First-principles data

* NbMo2 in No. 164, tantalum-on-niobium substitution, 25% Ta: revTPSS density of states within about 0.4 eV of the Fermi level 0.569 states/eV per atom
* Hf4C3N in No. 166, under -0.5% of biaxial strain in the (0001) plane ({111} on the underlying cubic axes): r2SCAN meta-GGA density of states within about 0.4 eV of the Fermi level 0.140 states/eV per atom
* Ni6MnSe8 in Fm-3m, neutral Se vacancy (6-fold site), 30-atom cell: DFT (PBE) density of states within about 0.4 eV of the Fermi level 0.772 states/eV per atom, spin polarisation near the Fermi level 1.82 %, largest spin moment on one atom 2.809 μB
* ordered CdS0.75Se0.25 in No. 166, arsenic-on-sulfur substitution (site 2 of 2), 1 in 12: DFT (PBEsol) density of states within about 0.4 eV of the Fermi level 0.208 states/eV per atom
* WTiSe2Te2 in No. 187: optB88-vdW density of states within about 0.4 eV of the Fermi level 0.437 states/eV per atom
* RuCoAl2 in No. 123: DFT (PBEsol) density of states within about 0.4 eV of the Fermi level 0.622 states/eV per atom
* AuAg9In2 in No. 123, neutral indium-on-silver antisite (site 2 of 4), 24-atom cell: DFT (PBEsol) (remark: doubtful) density of states within about 0.4 eV of the Fermi level 0.284 states/eV per atom
* TlTi5Se8 in No. 12, neutral thallium interstitial, 28-atom cell: GFN1-xTB (tight binding) (remark: doubtful: it relaxed to a cell whose proportions differ from the given one's by over 8%) density of states within about 0.4 eV of the Fermi level 1.742 states/eV per atom
* YRu3B2 in No. 191, titanium-on-yttrium substitution, 1 in 6: DFT (PBEsol) density of states within about 0.4 eV of the Fermi level 0.636 states/eV per atom
* ordered Sn0.875Ge0.125 in No. 215, gallium-on-germanium substitution, 1 in 4: DFT (PBE) (remark: doubtful) density of states within about 0.4 eV of the Fermi level 0.150 states/eV per atom
* D019 ZrNi3 in P63/mmc: BLYP density of states within about 0.4 eV of the Fermi level 0.355 states/eV per atom
* Ti2MoCo2Si3 in No. 63: DFT (PBEsol) density of states within about 0.4 eV of the Fermi level 0.572 states/eV per atom